First-principles data

Calculations on a neutral Ge vacancy in YPtGe2 in Immm (site 8l at 0 0.35 0.2, Ge-rich) with DFT (r2SCAN) yield a defect formation enthalpy ΔH_f of 1.03 eV.
With DFT (r2SCAN), we obtain for Ca₂O₈SrV₂(011̄2) in R3̄ (terminated by O over Ca) an occupied surface-state level above the bulk VBM of 0.57 eV and a tensile surface stress τ averaged over in-plane directions of 0.6 N/m.
Calculations on As₂Co₂O₈Sr(001) in P1̄ (terminated by Sr over 2 O) with r²SCAN+U yield an atom-projected moment m of the Co atoms closest to the surface of 2.51 μB.
Calculations on AlHf₃N(010) in Cmcm (terminated by a half-occupied layer of Al over 2 Hf) with DFT (r2SCAN) yield a work function φ of 3.92 eV.
With r²SCAN+U, we obtain for the (041) surface of Ba4FeTaO8 in Cmmm (ending in BaO over half a plane of Fe and 2 O) a displacement of surface barium atoms away from the middle of the slab of -0.07 Å and a displacement of surface oxygen atoms away from the middle of the slab of -0.11 Å.
Calculations on FKO₆Te₃(0001) in R3̄ (terminated by K over 3 O, from the bulk band edges) with hybrid DFT (HSE06) yield a conduction band minimum below the vacuum level of 1.06 eV.
With r²SCAN with HSE06 band edges, we obtain for C on O's site in ZnPt3O6 in Cmmm (site 8p at 0.21 0.37 0, in equilibrium with the phases into which the crystal would decompose) (remark: further charges may be stable) an E_form at the VBM (q = 0) of 4.40 eV.
With DFT (r2SCAN), we obtain for AuInY₂(100) in P4/mmm (terminated by a half-occupied layer of Y over AuIn) a displacement of surface yttrium atoms away from the middle of the slab of -0.22 Å.
Calculations on BaSe₃(101) in P4̄2₁m (terminated by Se over Ba, Se and Se) with r²SCAN+rVV10 yield a displacement of surface selenium atoms away from the middle of the slab of 0.03 Å.
Calculations on a carbon-for-phosphorus substitution (CP) in BeMgP₄Si₂ in I4̄ with DD-RSH-CAM (remark: further charges may be stable) yield a (+/0) CTL above the VBM of 0.10 eV, a (+/0) CTL below the CBM of 1.99 eV, a (0/-) CTL above the VBM of 0.37 eV and a (0/-) CTL below the CBM of 1.72 eV.
With DFT (r2SCAN), we obtain for a self-trapped electron in BaMg(CO3)2 in R-3c a stabilisation energy of the self-trapped state of 1.67 eV, a depth of the level below the bottom of the conduction band of 4.34 eV, a lattice deformation energy of 2.67 eV and a hopping barrier of 1.03 eV.
Calculations on Cr₃MgO₂₄S₆ in R3 with DFT (r2SCAN) yield a μ_0M_s of 0.22 T.
Calculations on Ce on Sr's site in tetragonal SrHfO3 in I4/mcm (in the growth that favours it most) with r²SCAN with HSE06 band edges (remark: The perfect crystal gains by a distortion that a defect or a carrier set off in another calculation, so it is probably unstable at 0 K, and these numbers are for the undistorted form) yield a defect formation energy at mid-gap of -1.40 eV.
With DFT (r2SCAN), we obtain for cubic Laves phase CaPd₂(100) (terminated by 2 Pd over Ca) a work function φ of 4.11 eV.
Calculations on Sc₃Se₄(110) in Cmmm (terminated by a half-occupied layer of Sc over 2 Se) with DFT (r2SCAN) yield a surface energy of 0.78 J/m2.
Calculations on Mg migration by the vacancy mechanism in Mg7NiO8 in P4/mmm (charge: 2, path: the easiest that leads in all three directions) with r²SCAN+U on a learned potential's paths yield a 3D migration barrier of 2.25 eV.